Calculated properties

The (100) facet of CdSnZn2Te4 (C2/m, monoclinic) (6.8 Å thin film) was studied in DFT (r2SCAN), where its specific surface energy equals 0.28 J/m2.